{"formula": "Cd₄Se₃Te", "sg": "P4/mmm, tetragonal", "case": "Sb-for-Te substitution (SbTe), substitution level 1/4", "xc": "GGA-PBEsol", "density of states within about 0.4 eV of the Fermi energy [states/eV per atom]": 0.330}
{"formula": "AlCd₂AgTe₄", "sg": "Pmm2, orthorhombic", "case": "neutral Te vacancy (VTe) (next to 2 Al and 2 Cd), 32-atom simulation cell", "xc": "r²SCAN", "remark": "doubtful: the average over energy may be far from the value at the Fermi level itself, and can even change the other way", "density of states within about 0.4 eV of the Fermi energy [states/eV per atom]": 0.027}
{"formula": "PtNi₇", "sg": "Fm3̄m, cubic", "case": "Cu-for-Ni substitution (CuNi) (next to 12 Ni), substitution level 1/28", "xc": "GGA-PBE", "density of states within about 0.4 eV of the Fermi energy [states/eV per atom]": 1.500, "spin polarization near EF [%]": -63.32, "total magnetic moment per cell [μB]": 18.3, "highest spin moment of any atom [μB]": 0.818}
{"formula": "Al₂Ti₂NiCoRh₂", "sg": "Cmmm, orthorhombic", "xc": "GGA-PBEsol", "density of states within about 0.4 eV of the Fermi energy [states/eV per atom]": 0.794, "ΔE_mix vs. P4/mmm Rh₂CoNiAl₄ and P4/mmm Rh₂CoNiTi₄ [meV per atom]": -25.25}
{"formula": "fluorite-type Al₂Pt", "case": "Sn-for-Al substitution (SnAl), substitution level 1/16", "xc": "r²SCAN", "density of states within about 0.4 eV of the Fermi energy [states/eV per atom]": 0.367}
{"formula": "Sn₇Ir₅", "sg": "I4mm, tetragonal", "case": "Sb-for-Sn substitution (SbSn) (site 2 of 3), 4.76% Sb-doped", "xc": "rSCAN", "remark": "doubtful", "density of states within about 0.4 eV of the Fermi energy [states/eV per atom]": 0.282}
{"formula": "Al₄CuTi", "sg": "P4/nmm, tetragonal", "xc": "LDA", "density of states within about 0.4 eV of the Fermi energy [states/eV per atom]": 0.706}
{"formula": "NiNbSi", "sg": "F4̄3m, cubic", "case": "neutral antisite Nb on the Ni sublattice (NbNi), 24-atom simulation cell", "xc": "GGA-PBEsol", "remark": "doubtful", "density of states within about 0.4 eV of the Fermi energy [states/eV per atom]": 0.533}
{"formula": "AlMo₃C₂ MAX phase", "case": "Pb-for-Al substitution (PbAl), 25% Pb-doped", "xc": "GGA-PBEsol", "density of states within about 0.4 eV of the Fermi energy [states/eV per atom]": 0.677}
{"formula": "Cu₂AgNi", "sg": "P3m1, trigonal", "xc": "GGA-PBEsol", "density of states within about 0.4 eV of the Fermi energy [states/eV per atom]": 0.677}
{"formula": "α-SnO", "sg": "P4/nmm", "case": "under +0.5% of biaxial strain in the (001) plane", "xc": "optB86b-vdW", "density of states within about 0.4 eV of the Fermi energy [states/eV per atom]": 0.036}
{"formula": "NbWCN", "sg": "Pmm2", "xc": "PW91", "density of states within about 0.4 eV of the Fermi energy [states/eV per atom]": 0.128}
{"formula": "AlCo", "sg": "P6₃/mmc, hexagonal", "case": "In-for-Al substitution (InAl), 5.56% In-doped", "xc": "GGA-PBEsol", "density of states within about 0.4 eV of the Fermi energy [states/eV per atom]": 0.878, "spin polarization near EF [%]": -30.66, "total magnetic moment per cell [μB]": 10.68, "highest spin moment of any atom [μB]": 0.625}
{"formula": "SnSi₅C₃Ge₃", "sg": "Pm, monoclinic", "case": "Al-for-Si substitution (AlSi) (site 3 of 5), 20% Al-doped", "xc": "rev-vdW-DF2", "remark": "doubtful: the average over energy may be far from the value at the Fermi level itself, and can even change the other way", "density of states within about 0.4 eV of the Fermi energy [states/eV per atom]": 0.101}
{"formula": "Nb₂Ta₂C₃", "sg": "R3m, rhombohedral", "case": "Mn-for-Nb substitution (MnNb) (3-fold site), substitution level 1/8", "xc": "r2SCAN+rVV10", "density of states within about 0.4 eV of the Fermi energy [states/eV per atom]": 0.325, "spin polarization near EF [%]": 10.19, "total magnetic moment per cell [μB]": 2.257, "highest spin moment of any atom [μB]": 3.030}
{"formula": "orthorhombic MoGe₂", "xc": "LDA", "density of states within about 0.4 eV of the Fermi energy [states/eV per atom]": 0.147}
{"formula": "Nb3AsP2", "sg": "Imm2", "xc": "LAK", "density of states within about 0.4 eV of the Fermi energy [states/eV per atom]": 0.221}
{"formula": "Li2MnFeO4", "sg": "Pmm2", "xc": "r2SCAN+rVV10", "density of states within about 0.4 eV of the Fermi energy [states/eV per atom]": 0.504, "spin polarization near EF [%]": 14.11, "highest spin moment of any atom [μB]": 3.301}
{"formula": "Y2AlSnSi2", "sg": "P-1", "xc": "r²SCAN", "density of states within about 0.4 eV of the Fermi energy [states/eV per atom]": 0.361}
{"formula": "SnGe", "sg": "Fmmm, orthorhombic", "case": "Zn-for-Ge substitution (ZnGe), biaxial ε∥ = +3% on (001), 6.25% Zn", "xc": "r²SCAN", "remark": "doubtful", "density of states within about 0.4 eV of the Fermi energy [states/eV per atom]": 0.433}
{"formula": "Sn₃Ge₃C₂", "sg": "R3m, rhombohedral", "xc": "r²SCAN", "density of states within about 0.4 eV of the Fermi energy [states/eV per atom]": 0.423}
{"formula": "TaNbP2", "sg": "Cm", "case": "Hf substituting for Nb (site 1 of 3), 1 in 9", "xc": "revPBE", "density of states within about 0.4 eV of the Fermi energy [states/eV per atom]": 0.252}
{"formula": "Al₂NP", "sg": "R3̄m, rhombohedral", "xc": "r²SCAN", "density of states within about 0.4 eV of the Fermi energy [states/eV per atom]": 0.179}
{"formula": "V₂W₂S₇Se", "sg": "Pm, monoclinic", "case": "Cl-for-S substitution (Cl_S) (site 4 of 7), 7.14% Cl-doped", "xc": "LDA", "remark": "doubtful", "density of states within about 0.4 eV of the Fermi energy [states/eV per atom]": 0.367}
{"formula": "layered TiLiO₂", "sg": "R3̄m, rhombohedral", "case": "N-for-O substitution (NO), substitution level 1/14", "xc": "GGA-PBE", "density of states within about 0.4 eV of the Fermi energy [states/eV per atom]": 0.396}
{"formula": "MoTe₂", "sg": "P2₁/m, monoclinic", "xc": "LDA", "density of states within about 0.4 eV of the Fermi energy [states/eV per atom]": 0.376}
{"formula": "Ta3NbC4", "sg": "P4/mmm", "case": "neutral Ta vacancy (site 2 of 2), 32-atom cell", "xc": "LDA", "density of states within about 0.4 eV of the Fermi energy [states/eV per atom]": 0.316}
{"formula": "MoWSi₄", "sg": "Cmme, orthorhombic", "case": "Ge-for-Si substitution (GeSi) (next to 1 Mo, 5 Si and 4 W), 12.5% Ge-doped", "xc": "r²SCAN", "density of states within about 0.4 eV of the Fermi energy [states/eV per atom]": 0.101}
{"formula": "Si₂CGe", "sg": "Pmn2₁, orthorhombic", "case": "B-for-C substitution (BC), 25% B-doped", "xc": "GFN1-xTB (tight binding)", "density of states within about 0.4 eV of the Fermi energy [states/eV per atom]": 0.115}
{"formula": "VNbC₂", "sg": "R3̄m, rhombohedral", "case": "neutral Nb vacancy (Vac_Nb), 28-atom simulation cell", "xc": "GGA-PBE", "density of states within about 0.4 eV of the Fermi energy [states/eV per atom]": 0.388}
{"formula": "SnSi₃", "sg": "P1, triclinic", "case": "Al-for-Si substitution (AlSi) (site 9 of 9), substitution level 1/18", "xc": "r²SCAN", "density of states within about 0.4 eV of the Fermi energy [states/eV per atom]": 0.118}
{"formula": "Pt₂SSe₂Te", "sg": "Pm, monoclinic", "case": "As-for-Te substitution (AsTe), 25% As-doped", "xc": "LDA", "density of states within about 0.4 eV of the Fermi energy [states/eV per atom]": 0.279}